Calculated properties

[PBEsol ΔSCF on r2SCAN+rVV10 geometries] amorphous HfO2 with 6.7 OH per nm², surface Hf atom (bonded to 6 O, and to Cl of the adsorbate; 3.1 Å below the adsorbate-free surface's top heavy atom) beside the adsorbed product of the step O-H* + ZrCl4 → O-ZrCl3* + HCl, coverage 0.84 per nm² (remark: its lab check passed, but had no case like this; one small patch, and a learned potential made the glass; the product may have lower forms; less sure for a transition metal in a compound): core-level Hf 4f7/2 binding-energy shift (relative to the substrate's own line) = 0.48 eV